First-principles data

| compound | space group | case | functional | remark | surface energy [J/m2] |
|---|---|---|---|---|---|
| Au3Ag2In | P2/m, no. 10 | (001) face, thickness t = 6.4 Å | GGA-PBEsol | - | 0.91 |
| LaInO | P4/nmm, no. 129 | (100) face, thickness t = 8.1 Å | HSE06 hybrid DFT | doubtful: it includes the strain energy of another functional's geometry | 0.68 |
| Y2CF2 | P-3m1, no. 164 | (11-20) face, thickness t = 5.4 Å | GGA-PBEsol | - | 1.72 |
| BaSr2Mg2In2 | R-3m, no. 166 | (11-20) face, thickness t = 13.0 Å | r2SCAN meta-GGA | - | 0.68 |
| Nb2Ru3Al | P4/mmm, no. 123 | (110) face, thickness t = 8.7 Å | GGA-PBEsol | - | 2.30 |
| LaPdBi2 | P4/nmm, no. 129 | (100) face, thickness t = 9.3 Å | SCAN+rVV10 | doubtful: it includes the strain energy of another functional's geometry | 0.91 |
| Tl4ZrTe4 | C2/m, no. 12 | (110) face, thickness t = 16.2 Å | DFT-LDA | doubtful: it includes the strain energy of another functional's geometry | 0.38 |
| TiNb2N3 | P-6m2, no. 187 | (11-20) face, thickness t = 5.8 Å | GGA-PBEsol | - | 2.99 |
| Ba4Sr3Ca2 | C2/m, no. 12 | (010) face, thickness t = 10.0 Å | PET-OMAD-S (machine-learned potential) | - | 0.26 |
| AlP3 | R-3m, no. 166 | (10-11) face, thickness t = 10.2 Å | DFT-LDA | doubtful: it includes the strain energy of another functional's geometry | 0.66 |
| Sc2MoO6 | P4_2/mnm, no. 136 | (001) face, thickness t = 13.9 Å | MACE-MPA-0 (machine-learned potential) | - | 1.18 |
| CuS2 | R-3m | (11-20) surface, 12.7 Å film | HSE06 hybrid DFT | doubtful: it includes the strain energy of another functional's geometry | 0.40 |